Simulation summary

According to DFT (PBEsol), Mg5BeNiO8 in No. 71 (remark: doubtful) has a directionally averaged hole effective mass (harmonic mean) of 3.248 m_0.

At the MACE-MPA-0 (machine-learned potential) level, Ga4BP4Sb in No. 160 shows an elastic constant C44 of 31.47 GPa, a ν (Hill average) of 0.325, a Vickers hardness predicted by an empirical model of 4.481 GPa, a longitudinal wave velocity of the polycrystalline aggregate of 5.123 km/s, a speed of sound (shear waves, polycrystal) of 2.610 km/s and an elastic-constant Debye temperature T_D of 318.6 K.

According to HSE06 hybrid DFT, Pd4Ag3Al in No. 139 has a calculated bandgap of 0.0 eV.

According to PET-OMat-S (machine-learned potential), RuCu3Ga5 in No. 119 has a bulk modulus B of 93 GPa.

At the DFT (PBEsol) level, Fe2CoPt8 in No. 12 shows an average volume per atom of 14 Å3/atom.

According to DFT (PBEsol), Ta7Ge in Pm-3 has a formation enthalpy of -0.1 eV per atom.

At the HSE06 hybrid DFT level, LuZr8 in No. 191 (remark: doubtful: it includes the strain energy of another functional's geometry) shows a formation enthalpy of 0.0 eV per atom.

At the r2SCAN+D3(BJ) level, Au3Cd2AsO6 in No. 12 (remark: doubtful: the gap is so narrow that the bands may be crossed or inverted) shows a calculated bandgap of 0.1 eV.